CaMoO4 (calcium molybdate) (space group C2/m), W_Mo defect (site 1 of 2), W doping level: 12.5% by HSE06 -> lattice constant a 10.99 Å, lattice constant b 10.12 Å, lattice constant c 7.474 Å, mean distance from the doped site to its 4 nearest neighbours 1.774 Å, change in volume per atom 0.091 %
Si4Ta3TiV4 (space group I4mm) by PBEsol -> formation energy -0.65 eV per atom
Co3V (0001) surface (space group P63/mmc), 18.0 Å thick film by r2SCAN (remark: doubtful) -> surface energy 1.73 J/m²
As3Cd2PSn2 (space group Fmm2) by r2SCAN -> density of states within about 0.4 eV of the Fermi level 0.069 states/eV per atom, energy of mixing from CdSnAs2 and CdSnP2 in the P-4m2 structure 2.102 meV/atom
Zr2Ni3CuGa2 (space group P3m1), (11-20) surface, 6.1 Å film by r²SCAN+rVV10 -> work function 4.54 eV
Au (gold) (space group Im-3m), (311) surface plane, 3.4 Å thick film by r2SCAN -> calculated band gap 0.00 eV [lab value: bulk Au (Fm-3m): band gap = 0 eV (a metal, no gap)]
ordered Ge0.4375Si0.5625 (space group Cm), P_Si defect (site 7 of 9), P doping level: 11.1% by r2SCAN -> calculated widest gap near the Fermi level 0.227 eV, calculated gap between filled and empty levels 0.000 eV
Hf2Pt3S7Se3 (space group Cm), nanosheet, layer count 2 by r²SCAN+D3(BJ) -> hole mass (harmonic mean over directions) 0.259 m_e